[r2SCAN] NiAg2Zn5 in I4/mmm, (100) surface, 6.0 Å film: average nearest-neighbor distance = 2.536 angstrom, film thickness (nucleus to nucleus) = 4.569 angstrom, minimum interatomic distance = 2.415 angstrom
[PET-MAD-S 1.6 (machine-learned potential)] La2Zn4GaAl3 in P-4m2, tetragonal, neutral lanthanum-site vacancy (V_La), 30-atom host supercell, chemical potentials taken from the elemental phases: energy of formation = 4.10 eV
[PBEsol+DMFT] Rh2CoSb in I4/mmm, tetragonal, copper replacing cobalt (Cu_Co), 1 of 8 replaced: maximum long-time d-shell magnetic moment in the paramagnetic phase = 1.749 μ_B, maximum short-time (τ = 0) d-shell moment = 1.920 μ_B
[r2SCAN] Ca4Ir4Ga2SiGe in I4mm, tetragonal: bulk elastic modulus = 76 GPa
[MACE-MPA-0 (machine-learned potential)] Ba3InSb2O9 in P-3m1: bulk elastic modulus = 114 GPa
[optB86b-vdW] Nb5Si3 in Fmmm, orthorhombic: density of states within about 0.4 eV of the Fermi energy = 0.425 states/eV per atom
[PBEsol] L12 Ni3Si, aluminum replacing nickel (Al_Ni), 1 of 24 replaced: density of states within about 0.4 eV of the Fermi energy = 0.488 states/eV per atom
[LDA] NiCu2Al2, (010) surface slab, film thickness ca. 7 Å, Miller indices {001} in the underlying tetragonal lattice, Ga substitution at the outermost Al positions: E_vac − EF = 4.76 eV